Simulation summary

1. β-Si₃N₄ (P6₃/m), B–H defect pair (B_Si–Hᵢ), charge -1, spin 1/2, about C1 symmetry, nucleus: Si with 4 N at 1.73 to 1.74 Å, 2.79 Å from the atom with the most spin: HSE06 hybrid DFT (remark: this charge is never the stable one; the isotropic part lacks core polarization) weakest principal silicon-29 hyperfine coupling -1.46 MHz, ²⁹Si A-tensor principal component of second-largest magnitude -1.59 MHz, ²⁹Si HF tensor principal value Aii (largest in magnitude) -2.98 MHz
2. diamond cubic Si, vacancy–O defect pair (v_Si–Oᵢ), charge -1, spin 1/2, about C2v symmetry, nucleus: Si with 3 Si at 2.33 to 2.38 Å, with the most spin, mean of 2 alike: HSE06 hybrid DFT (remark: the isotropic part lacks core polarization) weakest principal silicon-29 hyperfine coupling -373 MHz, ²⁹Si A-tensor principal component of second-largest magnitude -376 MHz, ²⁹Si HF tensor principal value Aii (largest in magnitude) -458 MHz
3. quartz (SiO₂) (P3₂21), Al–C defect pair (Al_Si–C_Si), charge 0, spin 1/2, about C1 symmetry, nucleus: Si with 4 O at 1.60 to 1.66 Å, 1.66 Å from the atom with the most spin: HSE06 hybrid DFT (remark: the isotropic part lacks core polarization) weakest principal silicon-29 hyperfine coupling 36.2 MHz, ²⁹Si A-tensor principal component of second-largest magnitude 38.1 MHz, ²⁹Si HF tensor principal value Aii (largest in magnitude) 39.1 MHz
4. 4H-SiC (P6₃mc), H–H defect pair (Hᵢ–Hᵢ), 4H polytype, charge -1, spin 1/2, about C1 symmetry, nucleus: Si with 4 C at 1.88 to 1.89 Å, 3.95 Å from the atom with the most spin: HSE06 hybrid DFT (remark: this charge is never the stable one; the isotropic part lacks core polarization) weakest principal silicon-29 hyperfine coupling -23.1 MHz, ²⁹Si A-tensor principal component of second-largest magnitude -23.4 MHz, ²⁹Si HF tensor principal value Aii (largest in magnitude) -33.9 MHz
5. sinoite (Si₂N₂O), N–vacancy defect pair (N_O–v_O), charge 0, spin 1/2, about Cs symmetry, nucleus: Si with 1 O at 1.63 Å and 3 N at 1.72 Å, 4.16 Å from the atom with the most spin, mean of 2 alike: HSE06 hybrid DFT (remark: the isotropic part lacks core polarization) weakest principal silicon-29 hyperfine coupling -5.40 MHz, ²⁹Si A-tensor principal component of second-largest magnitude -5.56 MHz, ²⁹Si HF tensor principal value Aii (largest in magnitude) -7.94 MHz
6. zinc-blende Si₀.₅Ge₀.₅, missing Si atom, an ordered alloy, charge -1, spin 3/2, about Td symmetry, nucleus: Si with 4 Ge at 2.40 to 2.41 Å, 4.76 Å from the atom with the most spin, mean of 12 alike: HSE06 hybrid DFT (remark: the isotropic part lacks core polarization) weakest principal silicon-29 hyperfine coupling 0.80 MHz, ²⁹Si A-tensor principal component of second-largest magnitude 1.05 MHz, ²⁹Si HF tensor principal value Aii (largest in magnitude) 1.15 MHz